Compound & Space group & Functional & Theoretical band gap [eV] & experimental value \\
\hline
LiCN & Pnma & HSE06 hybrid DFT & 7.31 & - \\
MnSnVF6 & P-31c & HSE06 hybrid DFT & 2.92 & - \\
hexagonal gallium(III) oxide & P63/mmc & HSE06 hybrid DFT & 3.94 & Ga2O3 (monoclinic, C2/m): band gap 4.9 eV \\
monoclinic Bi6La5Ca & C2/m & r²SCAN+rVV10 & 0.00 & - \\
trigonal Tl6Si2O7 & P-3 & r2SCAN meta-GGA & 1.76 & - \\
Cd3ZnTe4 & P-43m & HSE06 hybrid DFT & 1.71 & - \\
orthorhombic In3NaS5 & Pbam & HSE06 hybrid DFT & 2.21 & - \\
RbSbSiS4 & P21/m & HSE06 hybrid DFT & 2.54 & - \\
rhombohedral Zn4KAs3 & R-3m & HSE06 hybrid DFT & 0.68 & - \\
monoclinic InMnSrCl5 & C2/c & HSE06 hybrid DFT & 4.58 & - \\
cubic AcLa3H8 & Pm-3m & HSE06 hybrid DFT & 0.00 & - \\
monoclinic ZrNaRbO3 & C2/c & HSE06 hybrid DFT & 5.35 & - \\